BeAg2TiSe4 (I-4) by r2SCAN → lowest Γ-point phonon frequency excluding acoustic modes (imaginary reported as negative) 32.40 cm^-1, one-third of the trace of the high-frequency dielectric tensor 8.551, n∞ (orientational average) 2.924
Sn3Ge5 (P-4m2), -0.75% biaxial strain in the (110) plane by r2SCAN → lowest Γ-point phonon frequency excluding acoustic modes (imaginary reported as negative) 51.95 cm^-1
ordered InP0.75As0.25 (#156), +2.4% uniaxial strain along [0001], other dimensions held by HSE06 → lowest Γ-point phonon frequency excluding acoustic modes (imaginary reported as negative) 43.09 cm^-1
Ru2AlSi (#225), -0.5% uniaxial strain along [110] by r2SCAN → lowest Γ-point phonon frequency excluding acoustic modes (imaginary reported as negative) 207.0 cm^-1
hexagonal Mg3BN3, -1.5% biaxial strain in the (0001) plane by PET-MAD-S 1.6 (machine-learned potential) → lowest Γ-point phonon frequency excluding acoustic modes (imaginary reported as negative) 56.19 cm^-1
Sb2Se2Te (#166), +4.5% shear strain between [11-20] and [0001] by LDA → lowest Γ-point phonon frequency excluding acoustic modes (imaginary reported as negative) 54.26 cm^-1
ordered Si0.1Ge0.9 (#119) by r2SCAN → lowest Γ-point phonon frequency excluding acoustic modes (imaginary reported as negative) 66.59 cm^-1
CsNbCl6 (#148), at 6 GPa by HSE06 → lowest Γ-point phonon frequency excluding acoustic modes (imaginary reported as negative) 73.42 cm^-1
Be2AuGaSe4 (#121) by MACE-MPA-0+D3(BJ) (machine-learned potential) → lowest Γ-point phonon frequency excluding acoustic modes (imaginary reported as negative) 32.37 cm^-1
beta-NbH by PET-OMAD-S (machine-learned potential) → lowest Γ-point phonon frequency excluding acoustic modes (imaginary reported as negative) 127.0 cm^-1
Hg3S2Se (Imm2), on the lattice of Cd3S2Se by Stillinger-Weber (force field) → lowest Γ-point phonon frequency excluding acoustic modes (imaginary reported as negative) 59.67 cm^-1
TiNbRu3Ag (#38) by r2SCAN → lowest Γ-point phonon frequency excluding acoustic modes (imaginary reported as negative) 68.68 cm^-1